Simulation summary

1. Ta$_{2}$Ni$_{4}$O$_{9}$ in P-3c1: r2SCAN+U (remark: without scattering by spins) BTE-calculated LTC along the a axis at 300 K using r2SCAN+U 8.19 W m⁻¹ K⁻¹, b-axis κ$_{L}$ at 300 K from the phonon BTE with r2SCAN+U 8.19 W m⁻¹ K⁻¹, c-axis lattice thermal conductivity at 300 K from the Boltzmann transport equation with r2SCAN+U 8.11 W m⁻¹ K⁻¹, r2SCAN+U Boltzmann-transport lattice thermal conductivity κ$_{l}$ along the highest-κ direction at 300 K 8.19 W m⁻¹ K⁻¹, orientation-averaged κ$_{ph}$ at 300 K with all elements monoisotopic (Boltzmann transport, r2SCAN with a Hubbard U correction) 8.24 W m⁻¹ K⁻¹
2. SnVO(PO4) in P-1: r2SCAN+U (remark: without scattering by spins) BTE-calculated LTC along the a axis at 300 K using r2SCAN+U 2.57 W m⁻¹ K⁻¹, b-axis κ$_{L}$ at 300 K from the phonon BTE with r2SCAN+U 2.73 W m⁻¹ K⁻¹, c-axis lattice thermal conductivity at 300 K from the Boltzmann transport equation with r2SCAN+U 2.35 W m⁻¹ K⁻¹, r2SCAN+U Boltzmann-transport lattice thermal conductivity κ$_{l}$ along the highest-κ direction at 300 K 2.77 W m⁻¹ K⁻¹, orientation-averaged κ$_{ph}$ at 300 K with all elements monoisotopic (Boltzmann transport, r2SCAN with a Hubbard U correction) 2.52 W m⁻¹ K⁻¹
3. Cu2Mg3(AsO4)4 in P1: r2SCAN+U BTE-calculated LTC along the a axis at 300 K using r2SCAN+U 3.06 W m⁻¹ K⁻¹, b-axis κ$_{L}$ at 300 K from the phonon BTE with r2SCAN+U 2.48 W m⁻¹ K⁻¹, c-axis lattice thermal conductivity at 300 K from the Boltzmann transport equation with r2SCAN+U 3.51 W m⁻¹ K⁻¹, r2SCAN+U Boltzmann-transport lattice thermal conductivity κ$_{l}$ along the highest-κ direction at 300 K 3.99 W m⁻¹ K⁻¹, Λ$_{50}$ (r2SCAN+U phonon BTE, 300 K) 36.9 nm, orientation-averaged κ$_{ph}$ at 300 K with all elements monoisotopic (Boltzmann transport, r2SCAN with a Hubbard U correction) 3.00 W m⁻¹ K⁻¹
4. Cu2ScO4 in C2/c: r2SCAN+U (remark: without scattering by spins) BTE-calculated LTC along the a axis at 300 K using r2SCAN+U 15.08 W m⁻¹ K⁻¹, b-axis κ$_{L}$ at 300 K from the phonon BTE with r2SCAN+U 11.42 W m⁻¹ K⁻¹, c-axis lattice thermal conductivity at 300 K from the Boltzmann transport equation with r2SCAN+U 15.48 W m⁻¹ K⁻¹, r2SCAN+U Boltzmann-transport lattice thermal conductivity κ$_{l}$ along the highest-κ direction at 300 K 15.82 W m⁻¹ K⁻¹, orientation-averaged κ$_{ph}$ at 300 K with all elements monoisotopic (Boltzmann transport, r2SCAN with a Hubbard U correction) 13.42 W m⁻¹ K⁻¹
5. Ba3Fe3NbSi2O14 in P321: r2SCAN+U (remark: without scattering by spins) BTE-calculated LTC along the a axis at 300 K using r2SCAN+U 1.70 W m⁻¹ K⁻¹, b-axis κ$_{L}$ at 300 K from the phonon BTE with r2SCAN+U 1.70 W m⁻¹ K⁻¹, c-axis lattice thermal conductivity at 300 K from the Boltzmann transport equation with r2SCAN+U 2.70 W m⁻¹ K⁻¹, r2SCAN+U Boltzmann-transport lattice thermal conductivity κ$_{l}$ along the highest-κ direction at 300 K 2.70 W m⁻¹ K⁻¹, orientation-averaged κ$_{ph}$ at 300 K with all elements monoisotopic (Boltzmann transport, r2SCAN with a Hubbard U correction) 2.04 W m⁻¹ K⁻¹
6. Mn$_{5}$O$_{8}$ in C2/m: r2SCAN+U (remark: without scattering by spins) BTE-calculated LTC along the a axis at 300 K using r2SCAN+U 10.90 W m⁻¹ K⁻¹, b-axis κ$_{L}$ at 300 K from the phonon BTE with r2SCAN+U 15.14 W m⁻¹ K⁻¹, c-axis lattice thermal conductivity at 300 K from the Boltzmann transport equation with r2SCAN+U 16.38 W m⁻¹ K⁻¹, r2SCAN+U Boltzmann-transport lattice thermal conductivity κ$_{l}$ along the highest-κ direction at 300 K 16.47 W m⁻¹ K⁻¹, orientation-averaged κ$_{ph}$ at 300 K with all elements monoisotopic (Boltzmann transport, r2SCAN with a Hubbard U correction) 13.75 W m⁻¹ K⁻¹
7. popovite (Cu$_{5}$O$_{10}$As$_{2}$): r2SCAN+U (remark: without scattering by spins) BTE-calculated LTC along the a axis at 300 K using r2SCAN+U 3.69 W m⁻¹ K⁻¹, b-axis κ$_{L}$ at 300 K from the phonon BTE with r2SCAN+U 2.66 W m⁻¹ K⁻¹, c-axis lattice thermal conductivity at 300 K from the Boltzmann transport equation with r2SCAN+U 2.47 W m⁻¹ K⁻¹, r2SCAN+U Boltzmann-transport lattice thermal conductivity κ$_{l}$ along the highest-κ direction at 300 K 4.23 W m⁻¹ K⁻¹, orientation-averaged κ$_{ph}$ at 300 K with all elements monoisotopic (Boltzmann transport, r2SCAN with a Hubbard U correction) 2.82 W m⁻¹ K⁻¹
8. CrKO$_{2}$ in P6$_{3}$/mmc: r2SCAN+U (remark: without scattering by spins) BTE-calculated LTC along the a axis at 300 K using r2SCAN+U 28.44 W m⁻¹ K⁻¹, b-axis κ$_{L}$ at 300 K from the phonon BTE with r2SCAN+U 28.44 W m⁻¹ K⁻¹, c-axis lattice thermal conductivity at 300 K from the Boltzmann transport equation with r2SCAN+U 13.73 W m⁻¹ K⁻¹, r2SCAN+U Boltzmann-transport lattice thermal conductivity κ$_{l}$ along the highest-κ direction at 300 K 28.44 W m⁻¹ K⁻¹, orientation-averaged κ$_{ph}$ at 300 K with all elements monoisotopic (Boltzmann transport, r2SCAN with a Hubbard U correction) 24.21 W m⁻¹ K⁻¹
9. Ni$_{2}$SiO$_{4}$ in Fd-3m: r2SCAN+U (remark: without scattering by spins) BTE-calculated LTC along the a axis at 300 K using r2SCAN+U 28.49 W m⁻¹ K⁻¹, b-axis κ$_{L}$ at 300 K from the phonon BTE with r2SCAN+U 28.49 W m⁻¹ K⁻¹, c-axis lattice thermal conductivity at 300 K from the Boltzmann transport equation with r2SCAN+U 28.49 W m⁻¹ K⁻¹, r2SCAN+U Boltzmann-transport lattice thermal conductivity κ$_{l}$ along the highest-κ direction at 300 K 28.49 W m⁻¹ K⁻¹, orientation-averaged κ$_{ph}$ at 300 K with all elements monoisotopic (Boltzmann transport, r2SCAN with a Hubbard U correction) 29.25 W m⁻¹ K⁻¹
10. VMnLiO$_{4}$ in Cmcm: r2SCAN+U (remark: without scattering by spins) BTE-calculated LTC along the a axis at 300 K using r2SCAN+U 6.08 W m⁻¹ K⁻¹, b-axis κ$_{L}$ at 300 K from the phonon BTE with r2SCAN+U 5.57 W m⁻¹ K⁻¹, c-axis lattice thermal conductivity at 300 K from the Boltzmann transport equation with r2SCAN+U 6.98 W m⁻¹ K⁻¹, r2SCAN+U Boltzmann-transport lattice thermal conductivity κ$_{l}$ along the highest-κ direction at 300 K 6.98 W m⁻¹ K⁻¹, orientation-averaged κ$_{ph}$ at 300 K with all elements monoisotopic (Boltzmann transport, r2SCAN with a Hubbard U correction) 6.23 W m⁻¹ K⁻¹
11. Cu$_{2}$CaO$_{3}$ in Pmmn: r2SCAN+U (remark: without scattering by spins) BTE-calculated LTC along the a axis at 300 K using r2SCAN+U 10.78 W m⁻¹ K⁻¹, b-axis κ$_{L}$ at 300 K from the phonon BTE with r2SCAN+U 9.43 W m⁻¹ K⁻¹, c-axis lattice thermal conductivity at 300 K from the Boltzmann transport equation with r2SCAN+U 3.88 W m⁻¹ K⁻¹, r2SCAN+U Boltzmann-transport lattice thermal conductivity κ$_{l}$ along the highest-κ direction at 300 K 10.78 W m⁻¹ K⁻¹, orientation-averaged κ$_{ph}$ at 300 K with all elements monoisotopic (Boltzmann transport, r2SCAN with a Hubbard U correction) 8.10 W m⁻¹ K⁻¹
12. Ni2MnTi3(AsO4)6 in R3: r2SCAN+U (remark: without scattering by spins) BTE-calculated LTC along the a axis at 300 K using r2SCAN+U 1.79 W m⁻¹ K⁻¹, b-axis κ$_{L}$ at 300 K from the phonon BTE with r2SCAN+U 1.79 W m⁻¹ K⁻¹, c-axis lattice thermal conductivity at 300 K from the Boltzmann transport equation with r2SCAN+U 1.70 W m⁻¹ K⁻¹, r2SCAN+U Boltzmann-transport lattice thermal conductivity κ$_{l}$ along the highest-κ direction at 300 K 1.79 W m⁻¹ K⁻¹, orientation-averaged κ$_{ph}$ at 300 K with all elements monoisotopic (Boltzmann transport, r2SCAN with a Hubbard U correction) 1.76 W m⁻¹ K⁻¹
13. Ni$_{2}$CdF$_{6}$ in P-31m: r2SCAN+U (remark: without scattering by spins) BTE-calculated LTC along the a axis at 300 K using r2SCAN+U 7.09 W m⁻¹ K⁻¹, b-axis κ$_{L}$ at 300 K from the phonon BTE with r2SCAN+U 7.09 W m⁻¹ K⁻¹, c-axis lattice thermal conductivity at 300 K from the Boltzmann transport equation with r2SCAN+U 5.56 W m⁻¹ K⁻¹, r2SCAN+U Boltzmann-transport lattice thermal conductivity κ$_{l}$ along the highest-κ direction at 300 K 7.09 W m⁻¹ K⁻¹, orientation-averaged κ$_{ph}$ at 300 K with all elements monoisotopic (Boltzmann transport, r2SCAN with a Hubbard U correction) 6.63 W m⁻¹ K⁻¹
14. V$_{3}$BaO$_{8}$ in P2$_{1}$/m: r2SCAN+U (remark: without scattering by spins) BTE-calculated LTC along the a axis at 300 K using r2SCAN+U 1.29 W m⁻¹ K⁻¹, b-axis κ$_{L}$ at 300 K from the phonon BTE with r2SCAN+U 2.01 W m⁻¹ K⁻¹, c-axis lattice thermal conductivity at 300 K from the Boltzmann transport equation with r2SCAN+U 0.90 W m⁻¹ K⁻¹, r2SCAN+U Boltzmann-transport lattice thermal conductivity κ$_{l}$ along the highest-κ direction at 300 K 2.01 W m⁻¹ K⁻¹, orientation-averaged κ$_{ph}$ at 300 K with all elements monoisotopic (Boltzmann transport, r2SCAN with a Hubbard U correction) 1.39 W m⁻¹ K⁻¹
15. GaFeBi$_{2}$O$_{6}$ in P1: r2SCAN+U (remark: without scattering by spins) BTE-calculated LTC along the a axis at 300 K using r2SCAN+U 1.87 W m⁻¹ K⁻¹, b-axis κ$_{L}$ at 300 K from the phonon BTE with r2SCAN+U 1.77 W m⁻¹ K⁻¹, c-axis lattice thermal conductivity at 300 K from the Boltzmann transport equation with r2SCAN+U 1.73 W m⁻¹ K⁻¹, r2SCAN+U Boltzmann-transport lattice thermal conductivity κ$_{l}$ along the highest-κ direction at 300 K 2.68 W m⁻¹ K⁻¹, orientation-averaged κ$_{ph}$ at 300 K with all elements monoisotopic (Boltzmann transport, r2SCAN with a Hubbard U correction) 1.92 W m⁻¹ K⁻¹
16. WScO$_{4}$ in Cmmm: r2SCAN+U (remark: without scattering by spins) BTE-calculated LTC along the a axis at 300 K using r2SCAN+U 16.17 W m⁻¹ K⁻¹, b-axis κ$_{L}$ at 300 K from the phonon BTE with r2SCAN+U 14.11 W m⁻¹ K⁻¹, c-axis lattice thermal conductivity at 300 K from the Boltzmann transport equation with r2SCAN+U 31.87 W m⁻¹ K⁻¹, r2SCAN+U Boltzmann-transport lattice thermal conductivity κ$_{l}$ along the highest-κ direction at 300 K 31.87 W m⁻¹ K⁻¹, orientation-averaged κ$_{ph}$ at 300 K with all elements monoisotopic (Boltzmann transport, r2SCAN with a Hubbard U correction) 20.82 W m⁻¹ K⁻¹